Computed values

At the r2SCAN+SOC level, lutetium at the lanthanum position (Lu(La)) (6-fold site) in lanthanum platinum aluminum boride La₃Pt₉AlB₂ in P3̄m1, No. 164 (substitution level 1/6) (remark: doubtful: it includes the strain energy of another functional's geometry) shows a substitution energy E_sub of 0.26 eV. At the r2SCAN+SOC level, a neutral Ga vacancy (next to 2 P and 2 Sb) in Ga8P5Sb3 in R3 (32-atom cell, from the pure elements) (remark: doubtful: it includes the strain energy of another functional's geometry) shows an E_form of 2.08 eV. According to vdW-DF3-opt1, a (111)-oriented surface of elemental selenium (Se) in Pm3̄m, No. 221 (film thickness 9.7 Å) has a specific surface energy of 0.44 J/m^2. When Se (P3121) is measured, the mean surface energy is 0.291 J/m² (sessile drop). According to DFT (PBEsol), a (101̄1)-oriented surface of Au₂Sn₃ intermetallic in R3̄c, No. 167 (film thickness 8.8 Å) has a specific surface energy of 0.51 J/m^2. According to rVV10, chlorine at the sulfur position (Cl(S)) (site 2 of 4) in TaMoS₂Te₂ in P3m1, No. 156 (substitution level 1/12) has an a-axis lattice constant of 3.486 Å, a unit-cell parameter c of 26.53 Å, a ⟨dNN⟩ (dopant site, 3-fold coordination) of 2.610 Å and a change in average atomic volume of 0.482 %. At the SOGGA11 level, the zirconium selenide Zr₅Se₄ in I4/m, No. 87 shows an average DOS within approximately ±0.4 eV of the Fermi level of 0.667 states/eV per atom. According to MACE-MPA-0 (machine-learned potential), a (110)-oriented surface of MgYPdAg intermetallic in F4̄3m, No. 216 (film thickness 21.6 Å) has a specific surface energy of 0.80 J/m^2. At the PET-MAD-S 1.6 (machine-learned potential) level, ScPdAuAg in I-4m2 (remark: doubtful: it relaxed to a cell whose proportions differ from the given one's by over 8%) shows a second-order elastic constant C44 of 71.19 GPa, a Voigt-Reuss-Hill Poisson ratio ν_VRH of 0.334, a longitudinal wave velocity of the polycrystalline aggregate of 3.914 km/s, a shear sound speed (polycrystalline) of 1.954 km/s and an elastic-constant Debye temperature TD of 253.2 K. At the HSE06 hybrid DFT level, a (110)-oriented surface of cesium rubidium telluride CsRbTe₃ in Cmc2₁, No. 36 (film thickness 20.5 Å) shows an E_vac − E_CBM of 2.93 eV. According to MS-PBEl, titanium at the niobium position (Ti(Nb)) (site 1 of 5) in Nb₁₄VPt intermetallic in P4/mmm, No. 123 (substitution level 1/28) (remark: doubtful: it includes the strain energy of another functional's geometry) has a substitution energy E_sub of 0.08 eV. According to DFT (PBEsol), a (101̄0)-oriented surface of Sc₂Zn₃Al intermetallic in P6₃/mmc, No. 194 (film thickness 9.1 Å) has a specific surface energy of 1.49 J/m^2. At the optB88-vdW level, scandium at the hafnium position (Sc(Hf)) in HfZr₃Bi₄ intermetallic in Pmmn, No. 59 (substitution level 1/4) shows an average DOS within approximately ±0.4 eV of the Fermi level of 0.595 states/eV per atom. At the r2SCAN meta-GGA level, cobalt at the tin position (Co(Sn)) in rock salt stannous selenide (with 6.25% cobalt) shows a largest on-site spin moment of 2.398 Bohr magnetons. At the HSE06 hybrid DFT level, the (010) surface of CsK2Cl3 in Immm (6.6 Å film) shows an average nearest-neighbor distance of 3.192 Å, a distance between the top and bottom atomic planes of the slab of 3.915 Å and a closest atom–atom distance of 3.132 Å. At the HSE06 hybrid DFT level, Ge substituting for As (site 3 of 4) in In3Al3N2As4 in P3m1 (1 in 12) (remark: doubtful: it includes the strain energy of another functional's geometry) shows a substitution energy E_sub of 2.24 eV. According to HSE06 hybrid DFT, nickel at the copper position (Ni(Cu)) in Sc₂Cu₂In intermetallic in P4/mbm, No. 127 (substitution level 1/12) has an average DOS within approximately ±0.4 eV of the Fermi level of 0.536 states/eV per atom.